According to EAM (force field), tetragonal ordered TaW₀.₈Mo₀.₂ (P4/mmm) (-1.5% uniaxial strain along [110]) has an energy relative to the unstrained cell of 3.234 meV/atom and a uniaxial stress, positive in tension of -4.088 GPa.
According to rev-vdW-DF2, PbC2O4 (C2/c) (+1.6% biaxial strain in the (010) plane) has an energy relative to the unstrained cell of 0.940 meV/atom and a mean in-plane stress, positive in tension of 0.865 GPa.
At the PET-OMAD-S+D3(BJ) (machine-learned potential) level, orthorhombic hafnium oxide (HfO₂) (Pmn2₁) (+2.25% shear strain between [100] and [010]) shows an energy relative to the unstrained cell of 1.710 meV/atom and a shear stress of 2.255 GPa.
According to DFT (PBEsol), monoclinic AuAg₄CuSn₄ (Pm) (+1% biaxial strain in the (001) plane) has an energy relative to the unstrained cell of 0.847 meV/atom and a mean in-plane stress, positive in tension of 0.793 GPa.
At the PET-OMat-S (machine-learned potential) level, orthorhombic triiron boride (Fe₃B) (Pnma) (-1% biaxial strain in the (010) plane) shows an energy relative to the unstrained cell of 1.882 meV/atom and a mean in-plane stress, positive in tension of -3.109 GPa.
At the r2SCAN meta-GGA level, monoclinic aluminum niobate (C2/m) (+1.6% uniaxial strain along [010], other dimensions held) shows an energy relative to the unstrained cell of 2.977 meV/atom and a uniaxial stress, positive in tension of 5.436 GPa.
According to CHGNet 0.3.0 (machine-learned potential), tetragonal V₃As₂ (P4/m) (-3% biaxial strain in the (110) plane) has an energy relative to the unstrained cell of 7.193 meV/atom and a mean in-plane stress, positive in tension of -2.556 GPa.
According to r2SCAN+D3(BJ)-ATM, monoclinic C₆HF₅O (Cc) (-1% uniaxial strain along [100]) has an energy relative to the unstrained cell of 0.048 meV/atom and a uniaxial stress, positive in tension of -0.113 GPa.